First-principles data

isolated slab with 3 metal-atom layers built from bulk ferroelectric Pca21 ZrO₂ in the (011) orientation, polar axis: c, adsorbates: none, face labels: as-cut polarization; one-shot HSE06 on r²SCAN+rVV10 orbitals and geometries (remark: not checked against measurements; the film left that phase as it relaxed, and what it became depends on the search; the k-mesh can miss a band edge); ionisation energy E_I on the P+ side 6.98 eV; ionization potential (IP) of the negative polar face 8.32 eV; χ (P⁺ surface) 1.76 eV; electron affinity (EA) on the face with negative polarisation charge 3.09 eV; calculated bandgap energy (counting any surface states) 5.22 eV
vacuum-separated HfO₂ (110) slab containing 6 cation planes and constructed from the tetragonal structure (space group P42/nmc), both surfaces with 2 × (2 F in place of one O) per 26 Å² cell each, indexed to a 3.6 Å × 3.6 Å × 5.2 Å cell; one-shot HSE06 on r²SCAN+rVV10 orbitals and geometries (remark: not checked against measurements; it may have no barrier to the lower form; only metastable; the k-mesh can miss a band edge); VBM depth below the mean vacuum level of the two faces 8.76 eV; EA (average of both surfaces) 2.43 eV; calculated bandgap energy (counting any surface states) 6.33 eV
isolated slab with 6 metal-atom layers built from bulk ferroelectric Pca21 Hf₀.₅Zr₀.₅O₂ in the (100) orientation, spontaneous polarization along c, Hf/Zr/Hf/Zr plane sequence, top and bottom surfaces each with 1 H₂O added per 26 Å²; HSE06 on r²SCAN+rVV10 geometries (remark: this method missed its lab check; sensitive to the arrangement of H; the k-mesh can miss a band edge); ionization energy from the bulk VBM at the positive polar surface 7.84 eV; bulk-referenced ionization potential of the negatively polarized surface 8.05 eV